Simulation summary

PET-OMAD-S (machine-learned potential) gives MgZnTe2 (#122) (-0.5% (110) biaxial strain) an energy relative to the unstrained cell of 0.295 meV/atom and a mean in-plane stress, positive in tension of -0.326 GPa.

PBEsol predicts that YMoN3 (#40) (+1.5% (010) biaxial strain) has an energy relative to the unstrained cell of 4.793 meV/atom and a mean in-plane stress, positive in tension of 3.505 GPa.

r2SCAN gives AgCuGa2Te3S (Cm) (+1.5% biaxial strain in the (001) plane) an energy relative to the unstrained cell of 2.319 meV/atom and a mean in-plane stress, positive in tension of 0.919 GPa.

PBEsol gives AgTlSe (#62) (biaxially strained by -2.4% in the (010) plane, cell otherwise fixed) an energy relative to the unstrained cell of 10.06 meV/atom and a mean in-plane stress, positive in tension of -3.066 GPa.

PET-OMat-S+D3(BJ) (machine-learned potential) gives InVO4 (#63) (-1.6% uniaxial strain parallel to [100]) an energy relative to the unstrained cell of 1.560 meV/atom and a uniaxial stress, positive in tension of -2.175 GPa.

PBEsol gives Al2Ga2SbAs3 (#25) (+0.75% (001) biaxial strain) an energy relative to the unstrained cell of 0.852 meV/atom and a mean in-plane stress, positive in tension of 0.746 GPa.

PBEsol+D3 predicts that CsAgMgTe2 (#119) (-1.5% uniaxial strain parallel to [100]) has an energy relative to the unstrained cell of 1.004 meV/atom and a uniaxial stress, positive in tension of -0.709 GPa.

LDA predicts that zinc-blende MgSe (+3% (110) biaxial strain) has an energy relative to the unstrained cell of 10.94 meV/atom and a mean in-plane stress, positive in tension of 2.432 GPa.

r2SCAN predicts that InAlSb2 (P-4m2) (+2% biaxial strain in the (001) plane, other dimensions held) has an energy relative to the unstrained cell of 8.611 meV/atom and a mean in-plane stress, positive in tension of 2.045 GPa.

r²SCAN+D3(BJ)-ATM gives Cd3ZnSeTe3 (R3m) (-2.25% biaxial strain in the (10-10) plane, other dimensions held) an energy relative to the unstrained cell of 11.20 meV/atom and a mean in-plane stress, positive in tension of -2.654 GPa.

r2SCAN predicts that Mg2CaBN3 (P63/mmc) (-1% biaxial strain in the (0001) plane) has an energy relative to the unstrained cell of 1.744 meV/atom and a mean in-plane stress, positive in tension of -2.001 GPa.

PET-MAD-S 1.6+D3(BJ) (machine-learned potential) predicts that Bi3InS6 (#160) (+3% (0001) biaxial strain) has an energy relative to the unstrained cell of 13.91 meV/atom and a mean in-plane stress, positive in tension of 2.949 GPa.

GFN1-xTB (tight binding) gives Sn4GeSi3 (#160) (sheared by +6.75% between the [1-100] and [0001] axes) an energy relative to the unstrained cell of 5.693 meV/atom and a shear stress of 0.860 GPa.

PBEsol predicts that Al3NPAs (#156) (+0.5% (11-20) biaxial strain) has an energy relative to the unstrained cell of 0.400 meV/atom and a mean in-plane stress, positive in tension of 0.830 GPa.

PET-OMat-S (machine-learned potential) predicts that PtTe5 (P2/m) (+3.38% shear strain between [010] and [100]) has an energy relative to the unstrained cell of 2.917 meV/atom and a shear stress of 0.851 GPa.

r2SCAN gives Ga3Al2P2Sb3 (#160) (+0.5% (0001) biaxial strain) an energy relative to the unstrained cell of 0.591 meV/atom and a mean in-plane stress, positive in tension of 0.740 GPa.